β-ZrF4(-111), reaction Zr* + F* + HI(g) → ZrI* + HF(g) at a top Zr atom (originally bonded to 6 F), 1.80 nm² cell
functional: HSE06-D3(BJ)//r²SCAN+rVV10
remark: not checked against measurements
energy of reaction for ligand uptake: 0.26 eV

Cl-terminated (-111) surface of monoclinic HfO2 with 9.2 Cl atoms per nm², reaction Hf* + Cl* + C2H6(g) → Hf(C2H5)* + HCl(g) at a top Hf atom (originally bonded to 4 O and 3 Cl), 1.31 nm² cell
functional: r²SCAN+rVV10
remark: not checked against measurements; includes the strain of a crowded layer; may include a rearrangement of the surface
energy of reaction for ligand uptake: 1.98 eV